Computed values

crystal; symmetry; case; theory; remark; defect formation energy [eV]
tetragonal Rh2LaSi2; I4/mmm, #139; neutral rhodium monovacancy (V_Rh), in the rhodium-rich limit; r2SCAN; -; 2.8
orthorhombic Hf2GdLaO7; Imma, #74; neutral gadolinium monovacancy (V_Gd), in the gadolinium-rich limit; r2SCAN; -; 12.5
Mg2B2O5; P-1; neutral Mg vacancy, site 2i at 0.23 0.21 0.35, Mg-rich; r2SCAN; -; 9.8
CrB-type AlHf; -; neutral aluminum monovacancy (V_Al), in the aluminum-rich limit; r2SCAN; -; 2.9
orthorhombic Cu2AgPS4; Pmn21, #31; neutral phosphorus monovacancy (V_P), in the phosphorus-rich limit; r2SCAN; -; 3.2
rhombohedral Al4CdSb4S; R3m, #160; neutral cadmium monovacancy (V_Cd), in the cadmium-rich limit; r²SCAN+rVV10; -; 2.1
C14H13N5OZn; P-1; neutral O vacancy, O-rich; r²SCAN+rVV10; -; 3.8
triclinic IrBi3O7; P-1, #2; neutral oxygen monovacancy (V_O), 2i site at (0.47, 0.36, 0.17), O-rich conditions; r2SCAN; -; 1.9
orthorhombic IrSrO3; -; neutral strontium monovacancy (V_Sr), in the strontium-rich limit; r2SCAN; -; 6.8
orthorhombic VCuRb2S4; Fddd, #70; neutral copper monovacancy (v_Cu), in the copper-rich limit; r²SCAN+rVV10; -; 2.0
tetragonal ordered BeGe0.5Si0.5As2; I-4, #82; neutral germanium monovacancy (V_Ge), in the germanium-rich limit; r2SCAN; ends as As on Ge's site beside a vacancy of As; 2.9
Ti3TaC4; Cmmm; neutral Ti vacancy, site 4f at 0.25 0.25 0.5, Ti-rich; r2SCAN; -; 7.4
Hf2(CN2)N2; P-3m1; neutral Hf vacancy, Hf-rich; r2SCAN; -; 10.3
Ca2CuFeO3Se; P4/nmm; neutral Se vacancy, Se-rich; r2SCAN; Another defect let the crystal relax to a form that is 2 meV per atom lower, so the crystal is unstable at 0 K, and these numbers are for the undistorted form; 2.7
BaMg2P2; P-3m1; neutral Mg vacancy, Mg-rich; r²SCAN+rVV10; -; 4.3
MgPd2; Pnma; neutral Mg vacancy, Mg-rich; r2SCAN; -; 3.0